DFT results

As<sub>2</sub>ClLu<sub>5</sub>O<sub>10</sub> (space group C2/m)
functional: hybrid DFT (HSE06)
computed energy gap: 4.09 eV

FeLaO<sub>4</sub> (space group I4<sub>1</sub>/amd)
functional: r2SCAN+U
B/G: 3.72
P-wave velocity V<sub>P</sub>: 5.47 km s⁻¹
transverse elastic wave velocity v<sub>t</sub>: 2.43 km s⁻¹
average elastic wave velocity v<sub>m</sub>: 2.74 km s⁻¹
Debye temperature: 331 K
minimum lattice contribution to the thermal conductivity: 0.94 W/(m·K)

AgBr<sub>6</sub>GdNa<sub>2</sub> (space group C2)
functional: r2SCAN+rVV10
μ<sub>0M</sub>: 0.28 T

Al<sub>2</sub>Br<sub>8</sub>V (space group C2/c)
functional: r2SCAN+U+rVV10
effective mass of electrons along the crystallographic b axis: 3.9 m0

Ca<sub>5</sub>GeSb<sub>2</sub> (space group Pnma)
functional: r2SCAN+rVV10
average volume per atom: 29.9 A^3/atom

Ga<sub>3</sub>Hf<sub>2</sub>Zr<sub>3</sub> (space group P6<sub>3</sub>/mcm)
functional: DFT (r2SCAN)
avg. Bader vol. (Hf): 16.5 Å³
avg. Bader vol. (Zr): 18.4 Å³
avg. Bader vol. (Ga): 24.1 Å³

LaPtZn (space group P-62m)
functional: DFT (r2SCAN)
resistivity × MFP, worst axis: 19.7 ×10⁻¹⁶ Ω m²

AgBa<sub>3</sub>Nb<sub>2</sub>O<sub>9</sub> (space group C2/m)
functional: hybrid DFT (HSE06)
maximum magnitude of the atomic-sphere moment μ(Ag): 0.54 μB
maximum magnitude of the atomic-sphere moment μ(O): 0.10 μB